Within rev-vdW-DF2//r2SCAN+rVV10, the removal of one surface atom as PdF2(g) on initially bare Pd(111), after adsorbing 15.3 F per nm² (0.79 nm² cell) (remark: not checked against measurements; a rebuilt layer, which a real surface needn't reach; an upper bound; its electronic state is in doubt; r2SCAN+rVV10's magnetism here may be an artefact) is found to have an energy cost of removal at the easiest site found, with any ligands abstracted from the surface of 3.11 eV. Within RPBE//r2SCAN+rVV10, the removal of one surface atom as RhF(g) on initially bare Rh(100), after adsorbing 20.9 F per nm² (1.15 nm² cell) (remark: not checked against measurements; a rebuilt layer, which a real surface needn't reach; an upper bound; its electronic state is in doubt; r2SCAN+rVV10's magnetism here may be an artefact) is found to have an energy cost of removal at the easiest site found, with any ligands abstracted from the surface of 3.94 eV. Within RPBE//r2SCAN+rVV10, the removal of one surface atom as GaF3(g) on reconstructed fluorinated β-Ga2O3(010) with terminal and bridging F, after replacing 0.7 O per nm² by 2 F each (1.37 nm² supercell) (remark: not checked against measurements; a rebuilt layer, which a real surface needn't reach; an upper bound) is found to have an energy cost of removal at the easiest site found, with any ligands abstracted from the surface of 2.74 eV. Within HSE06//r2SCAN+rVV10, the removal of one surface atom as SiBr4(g) on initially bare β-Si3N4(10-10), after replacing 1.5 N per nm² by 3 Br each (1.32 nm² cell) (remark: not checked against measurements; a rebuilt layer, which a real surface needn't reach; an upper bound) is found to have an energy cost of removal at the easiest site found, with any ligands abstracted from the surface of 8.55 eV. Within rev-vdW-DF2//r2SCAN+rVV10, the removal of one surface atom as AgO(g) on O adsorbed on clean Ag(111), coverage 13.9 nm⁻² (0.86 nm² supercell) (remark: not checked against measurements; a rebuilt layer, which a real surface needn't reach; an upper bound) is found to have an energy cost of removal at the easiest site found, with any ligands abstracted from the surface of 4.48 eV. The removal of one surface atom as Si(g) on 4H-SiC(11-20), clean before adsorbing 29.8 O nm⁻² (1.07 nm² supercell) was studied in r2SCAN+rVV10 (remark: not checked against measurements; a rebuilt layer, which a real surface needn't reach; an upper bound), where its energy cost of removal at the easiest site found, with any ligands abstracted from the surface equals 12.15 eV. The removal of one surface atom as H2O(g) on TiO2-terminated tetragonal SrTiO3 (001), originally clean, after adsorbing 2.5 HBr per square nanometre (1.21 nm² supercell) was studied in rev-vdW-DF2//r2SCAN+rVV10 (remark: not checked against measurements; a rebuilt layer, which a real surface needn't reach; an upper bound), where its energy cost of removal at the easiest site found, with any ligands abstracted from the surface equals 1.52 eV. Within rev-vdW-DF2//r2SCAN+rVV10, the removal of one surface atom as H2O(g) on SiO2(0001) (α-quartz, 9.7 F per nm²) after adsorbing 1.4 HF per nm² (1.44 nm² supercell) (remark: not checked against measurements; a rebuilt layer, which a real surface needn't reach; an upper bound) is found to have an energy cost of removal at the easiest site found, with any ligands abstracted from the surface of 0.26 eV. Within rev-vdW-DF2//r2SCAN+rVV10, the removal of one surface atom as SiF4(g) on initially bare Si(111), with adatoms and rest atoms (2×2), after adsorbing 19.5 F per nm² (1.53 nm² cell) (remark: not checked against measurements; a rebuilt layer, which a real surface needn't reach; an upper bound) is found to have an energy cost of removal at the easiest site found, with any ligands abstracted from the surface of 1.27 eV. Within rev-vdW-DF2//r2SCAN+rVV10, the removal of one surface atom as GaCl3(g) on GaN(10-10), with one OH on each top Ga and one H on each top N, after replacing 6.1 OH per nm² by Cl (0.99 nm² cell) (remark: not checked against measurements; an upper bound) is found to have an energy cost of removal at the easiest site found, with any ligands abstracted from the surface of 5.61 eV. The removal of one surface atom as Ru(g) on clean RuAl(110) surface after uptake of 16.0 Cl atoms/nm² (1.00 nm² supercell) was studied in RPBE//r2SCAN+rVV10 (remark: not checked against measurements; a rebuilt layer, which a real surface needn't reach; an upper bound; r2SCAN+rVV10's magnetism here may be an artefact), where its energy cost of removal at the easiest site found, with any ligands abstracted from the surface equals 6.53 eV. The removal of one surface atom as H2O(g) on initially bare monoclinic WO3(001), after adsorbing 3.7 HCl per nm² (1.08 nm² cell) was studied in HSE06//r2SCAN+rVV10 (remark: not checked against measurements; an upper bound), where its energy cost of removal at the easiest site found, with any ligands abstracted from the surface equals 1.90 eV. The removal of one surface atom as RuI2(g) on I adsorbed on clean Ru(0001), coverage 11.9 nm⁻² (0.76 nm² supercell) was studied in r2SCAN+rVV10 (remark: not checked against measurements; a rebuilt layer, which a real surface needn't reach; an upper bound), where its energy cost of removal at the easiest site found, with any ligands abstracted from the surface equals 2.75 eV. The removal of one surface atom as WO2Cl2(g) on half-monolayer (2×1)-O structure on W(110), with O in threefold-coordinated hollows, after adsorbing Cl at an areal density of 7.1 × 10¹⁴ cm⁻² (1.13 nm² supercell) was studied in rev-vdW-DF2//r2SCAN+rVV10 (remark: not checked against measurements; a rebuilt layer, which a real surface needn't reach; an upper bound), where its energy cost of removal at the easiest site found, with any ligands abstracted from the surface equals 3.53 eV. Within r2SCAN+rVV10, the removal of one surface atom as GeCl4(g) on initially clean rutile GeO2(110) with 3.7 adsorbed HCl molecules per nm² (1.07 nm² supercell) (remark: not checked against measurements; an upper bound; sensitive to the slab's thickness) is found to have an energy cost of removal at the easiest site found, with any ligands abstracted from the surface of 5.13 eV. Within rev-vdW-DF2//r2SCAN+rVV10, the removal of one surface atom as MgBr2(g) on initially bare MgO(100), after replacing 5.7 O per nm² by 2 Br each (1.41 nm² cell) (remark: not checked against measurements; a rebuilt layer, which a real surface needn't reach; an upper bound) is found to have an energy cost of removal at the easiest site found, with any ligands abstracted from the surface of 2.47 eV. Within r2SCAN+rVV10, the removal of one surface atom as CF(g) on initially bare diamond(100), with symmetric dimers (2×1), after adsorbing 11.9 HF per nm² (1.01 nm² supercell) (remark: not checked against measurements; an upper bound; r2SCAN+rVV10's magnetism here may be an artefact) is found to have an energy cost of removal at the easiest site found, with any ligands abstracted from the surface of 9.06 eV. Within RPBE//r2SCAN+rVV10, the removal of one surface atom as GeBr(g) on Br-exchanged Ge(100)-(2×1):H (one H per dimer atom) with 6.3 H per nm² converted to Br (1.28 nm² supercell) (remark: not checked against measurements; an upper bound) is found to have an energy cost of removal at the easiest site found, with any ligands abstracted from the surface of 3.20 eV. Within RPBE//r2SCAN+rVV10, the removal of one surface atom as H2O(g) on hydroxylated m-ZrO2(-111) (4.5 bridging OH/nm²) after adsorption of 3.0 HCl/nm² (1.33 nm² supercell) (remark: not checked against measurements; a rebuilt layer, which a real surface needn't reach; an upper bound) is found to have an energy cost of removal at the easiest site found, with any ligands abstracted from the surface of 0.77 eV. Within rev-vdW-DF2//r2SCAN+rVV10, the removal of one surface atom as PF3(g) on initially clean InP(110) with 8.2 adsorbed HF molecules per nm² (1.47 nm² supercell) (remark: not checked against measurements; a rebuilt layer, which a real surface needn't reach; an upper bound) is found to have an energy cost of removal at the easiest site found, with any ligands abstracted from the surface of 2.11 eV. The removal of one surface atom as AuF3(g) on F adsorbed on clean Au(100), coverage 23.8 nm⁻² (1.34 nm² supercell) was studied in rev-vdW-DF2//r2SCAN+rVV10 (remark: not checked against measurements; a rebuilt layer, which a real surface needn't reach; an upper bound), where its energy cost of removal at the easiest site found, with any ligands abstracted from the surface equals 2.25 eV. Within RPBE//r2SCAN+rVV10, the removal of one surface atom as InCl3(g) on clean In0.5Ga0.5As(110) surface after uptake of 5.5 Cl atoms/nm² (1.46 nm² supercell) (remark: not checked against measurements; a rebuilt layer, which a real surface needn't reach; an upper bound; the alloy is an ordered stand-in) is found to have an energy cost of removal at the easiest site found, with any ligands abstracted from the surface of 1.63 eV.